Computed values

At the r²SCAN level, tetragonal CaMgIn6 (space group P4/mmm, #123) shows a calculated E_gap of 0.00 eV. At the r²SCAN level, hexagonal ScAuBe (space group P-62m, #189) shows a theoretical density of 8.52 g cm⁻³, an energy relative to competing phases of 115 meV atom⁻¹, a cohesive energy of 4.23 eV atom⁻¹ and a density of states at the Fermi level of 0.60 per eV per atom. According to r²SCAN, B2 YIr (remark: the magnetic order is undecided) has a maximum on-site magnetic moment of 0.23 Bohr magnetons and a spin polarization ratio at the Fermi energy (absolute value) of 0.0 %. According to r2SCAN, of the electrons alone, rhombohedral KScTe2 (space group R-3m, #166) has a refractive index n of 2.649 and a double refraction of 0.600. According to r²SCAN, orthorhombic CeRuRh (space group Imma, #74) has a theoretical density of 10.72 g cm⁻³, an energy relative to competing phases of 40 meV atom⁻¹, a cohesive energy of 5.74 eV atom⁻¹ and a density of states at the Fermi level of 1.26 per eV per atom. According to r2SCAN+rVV10, for the best-conducting or the mean polarisation, orthorhombic RaAc2Te3S3 (space group Pmmn, #59) has a first plasmon energy Ep (best-conducting or mean polarisation) of 2.63 eV. According to r2SCAN+D4, rhombohedral AlTe6I3 (space group R-3c, #167) has an absolute VBM offset between spin channels of 0.00 eV. At the r²SCAN level, Li4Hf16Pd17Sn17 (space group I-4) (element: Sn) shows a ¹¹⁹Sn ΔδIS (max − min over sites) of 0.01 mm/s and a peak separation of the ¹¹⁹Sn quadrupole doublet of 0.20 mm/s.